Simulation summary

| formula | system | method | remark | result |
|---|---|---|---|---|
| interfacial diffusion of F along the N-terminated Cu(111)–TiN(111) coincidence boundary | 4:3 coincidence cell, rotation angle 30°, TiN strained by -2.4% and -2.4% | DFT (PBEsol) | the same calculation in r2SCAN missed its lab check; an idealized interface | energy of the substitutional F above the most stable state of F there 0.00 eV; energy of the pair of substitutional F and a vacancy on Cu sites above the most stable state of F there 0.28 eV |
| F diffusion along the coincidence interface between Ir (111) and the O-terminated (0001) face of α-quartz SiO2 | 13:4 coincidence cell, rotation angle 13.9°, SiO2 strained by -0.4% and -0.4% | RPBE | the same calculation in r2SCAN missed its lab check; an idealized interface | energy of the substitutional F above the most stable state of F there 0.47 eV; energy of the pair of substitutional F and a vacancy on Ir sites above the most stable state of F there 0.00 eV |
| F diffusion along the coincidence interface between Rh (111) and the O-terminated (0001) face of α-quartz SiO2 | 13:4 coincidence cell, rotation angle 13.9°, SiO2 strained by -1.5% and -1.5% | DFT (r2SCAN) | this method missed its lab check; an idealized interface; a lower state lies just beyond the searched zone | energy of the substitutional F above the most stable state of F there 0.00 eV |
| F diffusion along the Σ11 (332)[1-10] symmetric tilt grain boundary in bcc Mo | - | DFT (r2SCAN) | this method missed its lab check | energy of the substitutional F above the most stable state of F there 0.89 eV; energy of the interstitial F above the most stable state of F there 0.00 eV |